Calculated properties

amorphous InGaZnO4 (cooled at 3 K/ps), O atom (bonded to 2 Ga and 2 Zn; 3.27 Å from the defect) at an O vacancy holding one H (charge -1; as H on metal; the missing O was bonded to 2 In, 1 Ga and 1 Zn; nearest metals In at 1.3 Å, In at 2.1 Å, Ga at 2.3 Å, Zn at 2.7 Å and Ga at 3.4 Å)
functional: DFT (r2SCAN)
remark: not checked against measurements; a learned potential made the glass; metals trap two of the electrons, and in HSE06 such forms are almost never as stable as charge +1; without the cell's charged background, about 0.2 eV higher per unit of positive charge; with the core hole its sign may differ
initial-state O 1s binding-energy shift (relative to its element's mean in the defect-free film): 1.10 eV
initial-state O 1s binding-energy shift (relative to the same atom without the defect): 0.49 eV